formula & case & functional & remark & ¹⁷O QCC (C_Q) [MHz] \\
\hline
amorphous InGaZnO$_{4}$ quenched at 270 K/ps & O atom (bonded to 2 In and 2 Zn at 2.03 to 2.15 Å), quenched sample no. 2, free of defects & HSE06 on r2SCAN geometries & such values missed their lab check; a learned potential made the glass & 4.52 \\